Simulation summary

Si(111) with one H on each top Si atom, etch step (*Si)GeI3 + HF(g) → *SiH + GeI3F(g) (HF breaking the last Ge-Si back bond), 1.15 nm^2 surface supercell by transition-state theory on HSE06-D3(BJ)//r2SCAN+rVV10 with a ωB97M-V cluster correction (remark: r2SCAN+rVV10 missed its lab check on barriers) -> log10 r (r in s⁻¹ per free site) from the gas phase at 1 Torr, 25 °C -37.6, log10 r (r in s⁻¹ per free site) from the gas phase at 1 Torr, 250 °C -20.2, log10 r (r in s⁻¹ per free site) from the gas phase at 1 Torr, 600 °C -10.8, lg(k/s⁻¹) at 25 °C, reactant already adsorbed -31.8, lg(k/s⁻¹) at 250 °C, reactant already adsorbed -13.2
amorphous SiO2 with 4.1 F per nm², etch step (*O)2SiF2 + CF2(g) → (*O)SiF2-CF2-*O (CF2 inserting into the Si-O back bond), at a site with one Si that starts bonded to F at 1.56, F at 1.58, O at 1.60 and O at 1.61 Å, whose 1.61 Å bond breaks, 1.45 nm² cell by transition-state theory on HSE06-D3(BJ)//r2SCAN+rVV10 (remark: r2SCAN+rVV10 missed its lab check on barriers; one patch of a glass that a learned potential made; one site of one small amorphous model; the surface is metastable, as it has a lower form) -> log₁₀ of the barrier-crossing rate (s⁻¹ per free site) from the gas phase at 25 °C and 1 Torr -6.4, log₁₀ of the barrier-crossing rate (s⁻¹ per free site) from the gas phase at 250 °C and 1 Torr -3.3, log₁₀ of the barrier-crossing rate (s⁻¹ per free site) from the gas phase at 600 °C and 1 Torr -1.5, log10 of the rate constant in s⁻¹ for passage from the adsorbed state through the TS at 25 °C 1.6, log10 of the rate constant in s⁻¹ for passage from the adsorbed state through the TS at 250 °C 5.7